1. Ta2NbGa (P4/mmm, no. 123): r²SCAN mean interband ε″ (800–2500 nm) 40
2. Ca3ScHf2As6 (C2/m): r²SCAN mean interband ε″ (800–2500 nm) 11
3. TiNi2Cu (Pmmn, no. 59): r²SCAN mean interband ε″ (800–2500 nm) 34
4. Ti6Rh2N (P2_1/c, no. 14): r²SCAN mean interband ε″ (800–2500 nm) 38
5. Sc6RuGe2 (P-62m, no. 189): r²SCAN mean interband ε″ (800–2500 nm) 35
6. Ta2NbRh (P4_2/mmc, no. 131): r²SCAN mean interband ε″ (800–2500 nm) 59
7. Hf6As2S (C2/m, no. 12): r²SCAN mean interband ε″ (800–2500 nm) 34
8. LaCo2Ga9 (P6/mmm): r²SCAN mean interband ε″ (800–2500 nm) 39
9. Ca2ZrRh4As3 (P-4m2): r²SCAN mean interband ε″ (800–2500 nm) 25
10. DyPtIn (P-62m, no. 189): r²SCAN mean interband ε″ (800–2500 nm) 23
11. Y6IrZn5 (Cmmm): r²SCAN mean interband ε″ (800–2500 nm) 28
12. NiCu3 (Imm2, no. 44): r²SCAN mean interband ε″ (800–2500 nm) 33
13. Hf2CSb (R-3m, no. 166): r²SCAN mean interband ε″ (800–2500 nm) 31
14. Y3NbAl8 (R3m, no. 160): r²SCAN mean interband ε″ (800–2500 nm) 39
15. Ti2WAu (P4/mmm): r²SCAN mean interband ε″ (800–2500 nm) 29
16. Zr3Ni2AuAl3 (P-62m): r²SCAN mean interband ε″ (800–2500 nm) 37